Simulation summary

At the DD-RSH-CAM level, Cr on Mo's site in 2H-MoSe2 in P63/mmc shows a distance from the Cr atom to its nearest neighbour, Se (charge 0) of 2.49 Å, a displacement of the Cr atom from the lattice site (charge 0) of 0.01 Å, a distance from the Cr atom to its nearest neighbour, Se (charge -1) of 2.49 Å and a displacement of the Cr atom from the lattice site (charge -1) of 0.09 Å.